With GGA-PBEsol, we obtain for a (010)-oriented Hg3SeTe2 surface [Imm2] (13.6 Å thick layer) an electron affinity of 4.7 eV. With HSE03, we obtain for a (010)-oriented Sc3AlN4 surface [Pmmn] (11.1 Å thick layer) an electron affinity of 2.9 eV. With GGA-PBEsol, we obtain for a (100)-oriented Al3BP3As surface [Pmm2] (9.2 Å thick layer) an electron affinity of 5.1 eV. With DFT-LDA, we obtain for a freestanding sheet of ZrSnS4 [C2/m] (1-layer) an electron affinity of 5.6 eV. With optB88-vdW, we obtain for a (100)-oriented K2PdS2 surface [Immm] (7.2 Å thick layer) an electron affinity of 2.6 eV. With GGA-PBEsol, we obtain for the point defect Se_O (site 2 of 2) in a sheet of Co2TeO3Cl2 (on 1 of 12 sublattice sites) an electron affinity of 5.9 eV. Calculations on a (100)-oriented BeHg3Te4 surface [I-42m] (12.6 Å thick layer) with TASK (remark: doubtful: the cells may differ in a second way, such as a distortion that only some of them made, so their differences needn't come from the stated change) yield an electron affinity of 3.7 eV. With GGA-PBEsol, we obtain for a (110)-oriented BaGeAs2 surface [I-42d] (7.9 Å thick layer) an electron affinity of 3.3 eV. Calculations on the (100) surface of SrSeO4 [Cmcm] (11.2 Å film) with HSEsol yield an electron affinity of 2.8 eV. Calculations on a (110)-oriented SrPSe3 surface [P2_1/c] (9.2 Å thick layer) with HSE yield an electron affinity of 4.9 eV. Calculations on the (100) surface of BaHAt [P4/nmm] (11.8 Å film) with r²SCAN yield an electron affinity of 1.4 eV. Calculations on a (110)-oriented Cs4CrTe4 surface [I-42m] (5.3 Å thick layer) with HSE (remark: doubtful: the step to a band edge, which was taken from another method's bands, may not hold here) yield an electron affinity of 2.9 eV.